LaThNi4 (space group P4/nmm); r²SCAN; V/N: 18.0 A^3/atom
hexagonal rhenium diboride; r²SCAN; formation energy: -0.46 eV per atom